Relaxed structures from a DFT study of S on P's site at the Ga core of the 30° Shockley partial in GaP (F-43m)

They can include metastable forms and reference structures, such as a clean host or a free molecule. Learned potentials proposed many of the starting structures, and made any amorphous part.

The defect in the dipole's cell (Ga288P287S, charge +1), relaxed in r2SCAN:
576
Lattice="20.6184 -18.908 0.9328 19.5518 18.908 -0.8187 0 0 15.4207" pbc="T T T"
P 12.016 9.045 -0.34
Ga 27.621 9.829 -0.276
P 16.533 5.896 -0.173
Ga 25.439 6.672 -0.197
P 18.74 9.033 -0.154
P 25.411 9.028 -0.2
Ga 14.263 9.818 -0.219
P 14.29 12.185 -0.188
P 21.068 2.743 -0.068
Ga 16.596 3.54 -0.111
Ga 23.283 3.531 -0.093
P 23.222 5.888 -0.145
Ga 18.765 6.674 -0.143
Ga 20.968 9.814 -0.149
P 20.97 12.175 -0.114
Ga 16.535 12.968 -0.121
Ga 23.191 12.958 -0.142
P 23.213 15.318 -0.069
Ga 21.175 0.386 0.043
P 16.601 15.329 -0.031
Ga 18.843 16.135 -0.012
P 12.471 -0.442 0.141
Ga 14.625 0.397 0.052
Ga 25.83 -2.745 0.227
Ga 12.492 -2.809 0.278
P 28.166 -6.676 0.393
P 30.438 -3.456 0.382
Ga 10.316 -6.06 0.452
Ga 30.4 -5.845 0.494
P 10.346 -3.745 0.458
P 8.07 -6.739 0.572
Ga 5.865 -2.791 0.69
Ga 32.703 -2.689 0.846
P 5.908 -0.413 0.825
Ga 3.761 0.423 0.931
P 39.647 -0.406 1.062
Ga 37.445 0.4 1.122
P 32.87 -0.349 1.23
P 4.06 2.772 1.157
Ga 6.329 3.54 1.221
P 6.384 5.903 1.321
Ga 33.167 3.608 1.442
P 33.202 5.955 1.476
Ga 8.638 6.658 1.502
P 9.215 -0.603 1.617
P 10.985 2.697 1.626
P 30.955 2.889 1.607
Ga 28.759 6.729 1.608
P 28.744 9.074 1.631
Ga 10.892 9.856 1.562
Ga 13.212 3.53 1.733
P 13.161 5.893 1.66
P 26.561 5.898 1.719
Ga 15.401 6.676 1.74
P 15.386 9.039 1.722
Ga 24.301 9.811 1.736
P 17.722 2.748 1.84
P 24.406 2.746 1.835
Ga 19.945 3.531 1.848
Ga 26.615 3.536 1.77
P 19.883 5.889 1.793
Ga 22.107 6.671 1.783
P 22.079 9.029 1.774
Ga 17.624 9.819 1.772
P 17.638 12.181 1.809
P 24.295 12.168 1.767
Ga 19.871 12.969 1.825
P 28.891 -0.391 1.877
Ga 24.532 0.389 1.932
P 19.921 15.33 1.908
Ga 22.148 16.13 1.887
P 15.648 -0.399 2.033
P 22.322 -0.404 1.969
Ga 11.305 0.373 1.995
Ga 17.858 0.393 1.99
P 18.013 -16.141 2.122
Ga 20.237 -15.343 2.091
P 20.234 -3.544 2.104
Ga 15.775 -2.758 2.133
Ga 22.457 -2.759 2.104
P 20.297 -12.983 2.165
Ga 15.865 -12.18 2.222
Ga 22.528 -12.198 2.176
P 15.868 -9.825 2.245
P 22.549 -9.836 2.203
Ga 24.783 -9.055 2.248
Ga 18.088 -9.043 2.203
P 18.066 -6.685 2.187
P 24.775 -6.692 2.22
Ga 20.288 -5.902 2.171
P 13.572 -3.561 2.223
P 26.974 -3.538 2.194
Ga 29.2 -2.705 2.232
Ga 30.941 0.634 2.241
Ga 13.612 -5.921 2.264
Ga 27.008 -5.9 2.292
Ga 9.191 -2.891 2.309
P 29.279 -9.867 2.395
Ga 11.419 -9.075 2.371
P 11.404 -6.725 2.4
P 31.534 -6.668 2.448
Ga 6.958 -5.962 2.513
P 6.975 -3.609 2.564
Ga 7.216 0.389 2.632
Ga 33.787 -5.912 2.658
P 33.842 -3.549 2.746
Ga 36.11 -2.773 2.834
P 2.735 -0.409 2.863
Ga 0.539 0.404 2.92
P 36.341 -0.416 3.03
Ga 34.151 0.369 3.128
P 7.5 2.709 3.136
P 34.251 2.757 3.326
Ga 32.098 6.724 3.424
Ga 9.779 3.443 3.479
Ga 29.887 3.7 3.545
P 9.774 5.834 3.461
P 29.859 6.021 3.537
P 12.014 9.044 3.515
Ga 12.012 6.662 3.563
Ga 14.258 9.827 3.636
Ga 27.633 9.833 3.576
P 14.348 2.744 3.703
P 27.728 2.759 3.692
Ga 16.586 3.529 3.749
P 16.527 5.89 3.683
P 23.229 5.891 3.707
Ga 18.761 6.672 3.714
Ga 25.447 6.681 3.652
P 18.741 9.033 3.701
P 25.417 9.038 3.652
Ga 20.97 9.817 3.706
P 14.278 12.196 3.665
P 20.98 12.18 3.74
Ga 16.523 12.971 3.738
Ga 23.206 12.968 3.712
Ga 27.797 0.379 3.818
P 21.073 2.745 3.783
Ga 23.287 3.532 3.757
P 16.576 15.333 3.829
P 23.258 15.333 3.784
Ga 18.817 16.132 3.847
P 19.002 -0.401 3.908
P 25.604 -0.404 3.898
Ga 14.472 0.392 3.932
Ga 21.207 0.389 3.887
P 21.335 -16.137 4.013
Ga 23.573 -15.341 4.024
Ga 19.112 -2.758 4.022
P 12.23 -0.418 4.04
Ga 16.907 -15.345 4.066
P 16.963 -12.982 4.133
P 23.641 -12.981 4.107
Ga 19.185 -12.194 4.101
P 19.199 -9.832 4.128
Ga 21.425 -9.05 4.127
P 21.409 -6.689 4.108
Ga 16.952 -5.905 4.116
Ga 23.637 -5.909 4.131
P 16.9 -3.548 4.055
P 23.585 -3.55 4.056
Ga 12.439 -2.772 4.138
Ga 25.81 -2.752 4.084
Ga 25.883 -12.202 4.171
P 25.914 -9.834 4.188
Ga 14.759 -9.05 4.184
P 14.738 -6.696 4.175
P 28.17 -6.669 4.242
P 30.444 -3.445 4.23
P 12.547 -9.843 4.267
Ga 28.157 -9.049 4.294
Ga 10.261 -5.902 4.316
Ga 30.408 -5.834 4.335
P 10.222 -3.511 4.328
P 8.062 -6.72 4.427
Ga 5.937 -2.791 4.539
P 6.188 -0.423 4.634
Ga 32.733 -2.726 4.675
Ga 31.011 0.631 4.72
Ga 3.943 0.396 4.752
P 39.583 -0.407 4.934
Ga 37.385 0.402 5.003
P 4.091 2.759 5.003
P 33.06 -0.408 5.073
Ga 6.348 3.529 5.061
P 6.394 5.897 5.164
Ga 33.187 3.614 5.275
P 33.209 5.96 5.332
Ga 8.643 6.659 5.349
P 30.99 2.874 5.423
Ga 10.892 9.859 5.415
P 10.942 2.673 5.506
P 13.148 5.878 5.521
Ga 28.754 6.739 5.488
P 28.742 9.081 5.494
Ga 13.192 3.508 5.599
Ga 26.602 3.549 5.604
P 19.886 5.888 5.646
P 26.555 5.908 5.576
Ga 15.392 6.668 5.595
Ga 22.109 6.669 5.635
P 15.382 9.034 5.573
P 22.079 9.027 5.629
Ga 17.621 9.815 5.626
Ga 24.3 9.805 5.592
P 24.29 12.161 5.628
P 29.064 -0.336 5.721
P 17.728 2.748 5.691
P 24.397 2.749 5.692
Ga 19.95 3.53 5.701
P 17.639 12.178 5.659
Ga 19.872 12.968 5.675
Ga 22.153 16.135 5.727
P 15.67 -0.404 5.829
P 22.297 -0.405 5.84
Ga 17.874 0.392 5.81
Ga 24.496 0.392 5.808
P 19.924 15.33 5.752
Ga 20.226 -15.341 5.949
P 18 -16.139 5.981
P 20.292 -12.98 6.021
Ga 22.523 -12.191 6.033
P 18.064 -6.685 6.048
Ga 20.286 -5.904 6.03
P 13.575 -3.566 6.044
P 20.225 -3.545 5.966
P 26.989 -3.52 6.043
Ga 15.779 -2.762 5.971
Ga 22.443 -2.76 5.96
Ga 11.175 0.364 6.045
Ga 15.87 -12.177 6.076
P 15.869 -9.822 6.105
P 22.549 -9.829 6.058
Ga 18.089 -9.043 6.062
Ga 24.785 -9.049 6.103
P 24.781 -6.684 6.074
Ga 13.617 -5.925 6.103
Ga 27.016 -5.888 6.137
Ga 29.219 -2.67 6.063
P 29.28 -9.867 6.245
Ga 11.419 -9.077 6.194
P 11.408 -6.729 6.191
P 31.53 -6.665 6.301
Ga 6.952 -5.973 6.38
Ga 9.158 -2.889 6.377
Ga 33.781 -5.908 6.521
P 6.951 -3.626 6.458
P 33.825 -3.543 6.621
Ga 36.09 -2.761 6.698
P 2.767 -0.402 6.653
Ga 0.565 0.405 6.726
Ga 7.084 0.408 6.686
P 36.273 -0.399 6.926
Ga 34.067 0.43 7.04
P 7.462 2.738 7.014
P 9.156 -0.596 7.063
P 34.239 2.791 7.191
Ga 9.756 3.463 7.349
P 9.766 5.848 7.318
Ga 32.09 6.73 7.277
Ga 29.893 3.598 7.377
P 29.874 5.954 7.384
Ga 12.008 6.667 7.42
P 12.014 9.051 7.37
Ga 27.621 9.829 7.435
P 27.707 2.784 7.536
P 16.533 5.897 7.536
Ga 25.439 6.672 7.513
P 25.411 9.029 7.51
Ga 14.262 9.822 7.491
P 14.286 12.19 7.516
Ga 27.863 0.438 7.594
P 14.372 2.743 7.555
P 21.068 2.743 7.642
Ga 16.597 3.54 7.599
Ga 23.283 3.532 7.615
P 23.222 5.888 7.565
Ga 18.765 6.674 7.567
P 18.74 9.033 7.556
Ga 20.969 9.814 7.561
P 20.97 12.174 7.596
Ga 16.532 12.97 7.589
Ga 23.191 12.957 7.568
P 23.213 15.317 7.641
P 25.659 -0.388 7.724
P 16.589 15.332 7.674
Ga 18.836 16.135 7.698
P 18.962 -0.399 7.772
Ga 14.626 0.397 7.763
Ga 21.175 0.386 7.751
P 21.342 -16.138 7.858
Ga 16.907 -15.34 7.928
Ga 23.581 -15.344 7.867
P 16.883 -3.543 7.914
P 23.583 -3.545 7.907
Ga 19.098 -2.756 7.881
Ga 25.8 -2.739 7.914
P 12.471 -0.442 7.851
P 16.963 -12.979 7.991
P 23.644 -12.983 7.953
Ga 19.185 -12.193 7.958
Ga 25.888 -12.213 8.019
P 19.202 -9.832 7.984
P 25.914 -9.842 8.041
Ga 14.748 -9.047 8.041
Ga 21.428 -9.048 7.983
P 14.723 -6.689 8.033
P 21.413 -6.687 7.963
Ga 16.941 -5.902 7.973
Ga 23.642 -5.906 7.984
Ga 12.493 -2.809 7.988
P 12.527 -9.823 8.123
Ga 28.156 -9.058 8.145
P 28.163 -6.676 8.093
P 30.437 -3.456 8.088
Ga 10.316 -6.06 8.162
Ga 30.397 -5.846 8.185
P 10.346 -3.745 8.168
P 8.07 -6.738 8.282
Ga 5.864 -2.791 8.4
Ga 32.699 -2.684 8.537
P 5.908 -0.413 8.535
Ga 3.761 0.424 8.641
P 39.647 -0.406 8.772
Ga 37.446 0.4 8.827
P 32.875 -0.347 8.933
P 4.06 2.773 8.868
Ga 6.33 3.541 8.931
P 6.385 5.905 9.031
Ga 33.168 3.609 9.149
P 33.202 5.956 9.186
Ga 8.639 6.657 9.212
P 9.215 -0.603 9.327
P 10.985 2.697 9.336
P 30.954 2.894 9.315
Ga 28.759 6.731 9.32
P 28.744 9.075 9.342
Ga 10.892 9.854 9.275
Ga 13.213 3.53 9.443
P 13.161 5.893 9.37
P 26.56 5.902 9.433
Ga 15.401 6.675 9.45
P 15.387 9.039 9.429
Ga 24.301 9.81 9.447
P 24.404 2.749 9.547
Ga 26.611 3.542 9.484
P 19.884 5.889 9.503
Ga 22.108 6.671 9.493
P 22.08 9.029 9.484
Ga 17.625 9.819 9.482
P 17.639 12.182 9.517
P 24.295 12.168 9.477
Ga 19.872 12.969 9.534
P 28.88 -0.354 9.583
Ga 24.525 0.394 9.641
P 17.722 2.747 9.55
Ga 19.946 3.531 9.559
P 19.92 15.33 9.616
Ga 22.148 16.13 9.596
P 15.648 -0.399 9.743
P 22.318 -0.403 9.681
Ga 11.305 0.373 9.705
Ga 17.858 0.393 9.7
P 18.013 -16.141 9.831
Ga 20.237 -15.343 9.801
P 20.23 -3.544 9.817
Ga 15.776 -2.758 9.843
Ga 22.45 -2.758 9.818
Ga 29.088 -2.665 9.789
P 20.297 -12.983 9.875
Ga 15.866 -12.179 9.932
Ga 22.528 -12.199 9.886
P 22.548 -9.836 9.914
Ga 18.088 -9.043 9.914
P 18.066 -6.685 9.898
P 24.772 -6.694 9.93
Ga 20.288 -5.902 9.882
P 13.572 -3.561 9.933
P 26.927 -3.55 9.902
Ga 30.953 0.639 9.939
P 15.868 -9.824 9.956
Ga 24.783 -9.058 9.956
Ga 13.612 -5.921 9.974
Ga 27.006 -5.913 9.989
Ga 9.191 -2.891 10.02
P 29.278 -9.865 10.103
Ga 11.419 -9.075 10.082
P 11.404 -6.725 10.11
P 31.536 -6.656 10.151
Ga 6.958 -5.961 10.223
P 6.975 -3.61 10.274
Ga 7.216 0.389 10.342
Ga 33.797 -5.92 10.37
P 33.831 -3.554 10.445
Ga 36.115 -2.771 10.545
P 2.735 -0.409 10.574
Ga 0.539 0.405 10.63
P 36.344 -0.415 10.74
Ga 34.156 0.373 10.826
P 7.5 2.709 10.846
P 34.25 2.758 11.035
Ga 32.098 6.723 11.135
Ga 9.779 3.442 11.19
P 9.774 5.834 11.171
P 29.859 6.021 11.249
P 12.017 9.043 11.225
Ga 29.888 3.7 11.257
Ga 12.013 6.659 11.273
Ga 14.262 9.82 11.346
Ga 27.633 9.834 11.288
P 14.349 2.742 11.413
P 27.728 2.76 11.406
P 16.528 5.889 11.393
P 23.229 5.891 11.419
Ga 18.761 6.671 11.424
Ga 25.446 6.682 11.366
P 18.742 9.032 11.411
P 25.417 9.039 11.364
Ga 20.971 9.817 11.416
P 14.285 12.191 11.375
P 20.981 12.18 11.45
Ga 16.531 12.969 11.448
Ga 23.207 12.968 11.422
Ga 27.787 0.382 11.536
P 21.073 2.745 11.495
Ga 16.587 3.529 11.459
Ga 23.286 3.533 11.47
P 16.58 15.331 11.539
P 23.258 15.333 11.493
P 19.001 -0.401 11.62
P 25.598 -0.4 11.61
Ga 14.473 0.391 11.642
Ga 21.205 0.389 11.6
Ga 18.822 16.132 11.556
P 21.335 -16.137 11.723
Ga 23.574 -15.341 11.735
Ga 19.111 -2.758 11.736
P 12.23 -0.418 11.75
Ga 16.908 -15.345 11.775
P 16.963 -12.982 11.843
P 23.642 -12.979 11.818
Ga 19.185 -12.194 11.811
P 19.199 -9.832 11.839
Ga 21.426 -9.05 11.838
P 21.409 -6.689 11.819
Ga 16.952 -5.906 11.827
Ga 23.638 -5.91 11.844
P 23.581 -3.55 11.77
P 16.9 -3.548 11.767
Ga 12.439 -2.772 11.848
Ga 25.799 -2.744 11.807
Ga 25.885 -12.202 11.881
P 25.915 -9.832 11.899
Ga 14.759 -9.05 11.895
P 14.738 -6.696 11.886
P 12.547 -9.843 11.978
Ga 28.16 -9.058 12.006
P 28.159 -6.664 11.956
Ga 10.261 -5.902 12.026
P 10.222 -3.511 12.038
S 30.452 -3.47 11.956
P 8.062 -6.72 12.137
Ga 30.411 -5.922 12.062
Ga 5.937 -2.791 12.249
P 6.188 -0.423 12.345
Ga 32.866 -2.71 12.414
Ga 31.008 0.632 12.415
Ga 3.943 0.396 12.462
P 39.583 -0.407 12.644
Ga 37.387 0.404 12.714
P 4.091 2.759 12.713
P 33.063 -0.399 12.782
Ga 6.348 3.529 12.772
P 6.394 5.897 12.875
Ga 33.188 3.612 12.987
P 33.209 5.957 13.043
P 30.991 2.869 13.134
Ga 8.643 6.656 13.06
Ga 10.894 9.847 13.127
P 10.942 2.672 13.216
P 13.15 5.876 13.23
Ga 28.754 6.738 13.2
P 28.742 9.08 13.205
Ga 13.192 3.505 13.309
Ga 26.604 3.545 13.321
P 26.555 5.904 13.288
Ga 15.393 6.665 13.305
Ga 22.109 6.669 13.346
P 15.384 9.031 13.284
P 22.078 9.027 13.34
Ga 17.623 9.814 13.336
Ga 24.3 9.806 13.303
P 24.29 12.162 13.338
P 29.076 -0.351 13.42
P 17.727 2.748 13.402
P 24.397 2.748 13.404
Ga 19.949 3.531 13.412
P 19.885 5.888 13.357
P 17.642 12.177 13.37
Ga 19.875 12.968 13.385
Ga 22.155 16.135 13.436
P 15.67 -0.405 13.54
Ga 17.873 0.392 13.522
Ga 24.496 0.392 13.527
P 19.927 15.33 13.461
P 22.297 -0.406 13.552
P 18 -16.138 13.691
Ga 20.227 -15.34 13.659
P 20.293 -12.98 13.732
Ga 22.524 -12.191 13.743
Ga 20.286 -5.904 13.741
P 20.227 -3.545 13.678
P 27.003 -3.528 13.747
Ga 15.778 -2.762 13.683
Ga 22.447 -2.76 13.679
Ga 15.871 -12.178 13.787
P 15.869 -9.823 13.816
P 22.55 -9.829 13.769
Ga 18.089 -9.043 13.772
Ga 24.786 -9.05 13.816
P 18.064 -6.685 13.758
P 24.781 -6.684 13.786
Ga 13.616 -5.925 13.814
P 13.575 -3.567 13.755
Ga 29.224 -2.668 13.834
Ga 11.175 0.363 13.755
Ga 11.419 -9.078 13.905
P 11.407 -6.73 13.901
Ga 27.016 -5.895 13.866
P 29.28 -9.867 13.958
P 31.538 -6.667 14.029
Ga 6.951 -5.973 14.09
Ga 9.158 -2.889 14.088
Ga 33.799 -5.923 14.234
P 6.95 -3.626 14.168
P 33.85 -3.56 14.363
Ga 36.116 -2.76 14.416
P 2.767 -0.401 14.363
Ga 0.565 0.405 14.437
Ga 7.083 0.408 14.396
P 36.273 -0.399 14.637
P 7.462 2.737 14.724
P 9.156 -0.597 14.774
Ga 34.067 0.429 14.769
P 34.239 2.789 14.903
P 9.765 5.846 15.029
Ga 32.09 6.728 14.988
Ga 9.756 3.462 15.059
Ga 29.894 3.593 15.092
P 29.874 5.949 15.093
Ga 12.009 6.663 15.129
P 27.713 2.765 15.245
Ga 27.879 0.413 15.325
P 14.371 2.743 15.266
P 25.666 -0.395 15.434
P 18.962 -0.399 15.483
P 21.342 -16.138 15.568
Ga 16.908 -15.341 15.639
Ga 23.582 -15.344 15.578
P 16.883 -3.543 15.624
P 23.601 -3.544 15.617
Ga 19.098 -2.756 15.592
P 16.963 -12.979 15.702
P 23.644 -12.983 15.664
Ga 19.186 -12.193 15.669
Ga 25.888 -12.213 15.73
P 19.202 -9.831 15.694
Ga 21.429 -9.048 15.694
P 14.723 -6.69 15.744
P 21.415 -6.687 15.674
Ga 16.941 -5.902 15.684
Ga 23.644 -5.904 15.699
P 12.527 -9.825 15.833
P 25.915 -9.842 15.753
Ga 14.748 -9.048 15.751
Ga 28.156 -9.058 15.862
